First-principles data

MACE-MPA-0 (machine-learned potential) run on As4B3Ga (P-43m) finished: formation energy referenced to the F-43m phases of BAs and GaAs = 194.4 meV atom⁻¹